At the MACE-MPA-0 (machine-learned potential) level, vacancy-ordered double perovskite cesium hexaiodotellurate(IV) (under 1.5 GPa pressure) shows a volume of 43.8 A^3/atom.